Simulation summary

compound	space group	system	method	remark	result
aminated monoclinic HfO₂(001) (bridging NH₂: 3.8 nm⁻², bridging OH: 3.8 nm⁻²)	-	surface O atom (bonded to H and 2 Hf; donating an H bond to O; 0.4 Å below the adsorbate-free surface's top heavy atom) beside reacted hexafluorobutadiene (split into C4F5 (on O) and F (on Hf)), coverage = 0.95/nm2	r2SCAN on r2SCAN+rVV10 geometries	the surface is metastable, as it has a lower form; other products may be lower	ground-state Bader charge of O -1.34 e; net Bader charge of the core-ionized oxygen atom, core-hole charge included -0.82 e
Ge(100)-(2×1), with one OH and one H on each dimer, and every OH on the same side of the row	-	surface O atom (bonded to Ge, and to Zr of the adsorbate; level with the adsorbate-free surface's top heavy atom) beside the adsorbed product of the step O-H* + Zr(NMe2)4 → O-Zr(NMe2)3* + HNMe2, coverage 0.78 per nm²	r2SCAN on r2SCAN+rVV10 geometries	the product may have lower forms	ground-state Bader charge of O -1.28 e; net Bader charge of the core-ionized oxygen atom, core-hole charge included -0.78 e
ordered Hf₀.₅Zr₀.₅O₂	Pc, #7	defect pair of Ta on the Hf site and Si on the Hf site (Ta(Hf)–Si(Hf)), polar o-phase, (001) planes stacked Hf/Zr/Hf/Zr, q = -1	DFT (r2SCAN)	-	net atomic charge from Bader analysis for one O atom 3.8 Å from the center of the defect -1.31 e; net atomic charge from Bader analysis for one Hf atom 4.3 Å from the center of the defect 2.65 e; net atomic charge from Bader analysis for one O atom 4.8 Å from the center of the defect -1.32 e; average Bader charge of 2 Zr atoms 5.2 Å from the defect center 2.66 e; net atomic charge from Bader analysis for one O atom 5.9 Å from the center of the defect -1.32 e
Mo(110)/m-HfO₂(010)/Mo(110) MIM structure with 5.6 added oxygen atoms per nm²	-	O atom (bonded to 1 Mo at 2.01 Å and 2 Hf at 2.03 to 2.05 Å; 2.9 Å from the defect's centre; 1.9 Å into the monoclinic HfO2(010) from the electrode's outer plane) at N on O's site (1.7 Å into the monoclinic HfO2(010) from the electrode's outer plane) in a stack	DFT (r2SCAN)	one small model of the interface	ground-state Bader charge of O -1.27 e; number of electrons gained by the core-ionized atom in bands within ~1 eV of EF -0.03
silanol-terminated α-quartz SiO₂(0001) slab (geminal SiOH: 9.7 nm⁻²)	-	surface O atom (bonded to Si; accepting 2 H bonds from O; 0.2 Å below the adsorbate-free surface's top heavy atom) beside reacted Al(NMe2)3 (turned into C6H20AlN3 (with H2 from the slab, on O)), coverage = 0.70/nm2	r2SCAN on r2SCAN+rVV10 geometries	other products may be lower	ground-state Bader charge of O -1.52 e; net Bader charge of the core-ionized oxygen atom, core-hole charge included -0.85 e
hydroxylated α-Al₂O₃(0001) surface with 15.3 bridging OH groups per nm²	-	surface O atom (bonded to H and 2 Al, and to Ni of the adsorbate; donating 2 H bonds to O; level with the adsorbate-free surface's top heavy atom; one of 2 alike) beside the adsorbed product of the step O-H* + NiCp2 → O-Ni(C5H5)* + CpH, coverage = 0.73/nm2	r2SCAN on r2SCAN+rVV10 geometries	the product may have lower forms	ground-state Bader charge of O -1.48 e; net Bader charge of the core-ionized oxygen atom, core-hole charge included -0.93 e; highest minus lowest initial-state O 1s core-level shift (CLS) among like atoms 0.22 eV
bare monoclinic ZrO2(-111)	-	surface O atom (bonded to 2 Zr, and to C of the adsorbate; 0.1 Å above the adsorbate-free surface's top heavy atom) beside intact adsorbed CoCp(CO)2, coverage 0.75 per nm²	r2SCAN on r2SCAN+rVV10 geometries	less sure, as electrons probably drifted into a level that the hole pulls down	net Bader charge of the core-ionized oxygen atom, core-hole charge included -0.78 e
α-quartz germanium(IV) oxide	P3₁21, #152	defect pair of a vacancy on the O sublattice and Hf on the Ge site (V(O)–Hf(Ge)), charge +2, atom: O with 1 Ge at 1.74 Å and 1 Hf at 1.97 Å, 1.9 Å from the defect	DFT (r2SCAN)	-	ground-state Bader charge of O -1.19 e; O Bader charge variation ΔQ with respect to the perfect lattice 0.07 e